Computed values

Within r2SCAN ΔSCF on r2SCAN+rVV10 geometries, a surface Mg atom (bonded to 5 O, and to F of the adsorbate; 2.2 Å below the adsorbate-free surface's top heavy atom) beside reacted CF2 (split into CO (with O from the slab, on Mg) and 2 × F (on Mg)) on clean MgO(100) (coverage 0.71 per nm²) (remark: its lab check passed, but had no case like this; its calibration, in a metal, may not carry over; other products may be lower) is found to have a Mg 2p3/2 binding energy (referenced to the vacuum level of the adsorbate-free surface, calibrated to one measured line) of 53.46 eV.